We ran rSCAN on InPF<sub>6</sub> (R-3, #148) and found that its calculated smallest direct gap is 5.317 eV.
When p-chloranil (C<sub>6</sub>Cl<sub>4</sub>O<sub>2</sub>) (+4.5% biaxial strain in the (001) plane) is calculated with DFT-LDA, the calculated smallest direct gap is 1.548 eV.
We ran DSH on SiI<sub>3</sub>At (Pmn2<sub>1</sub>, #31) (at 6 GPa) and found that its calculated smallest direct gap is 2.302 eV.
When Zr<sub>3</sub>SSe<sub>5</sub> (Cm, #8) is calculated with HSE06+D3(BJ), the calculated smallest direct gap is 1.263 eV.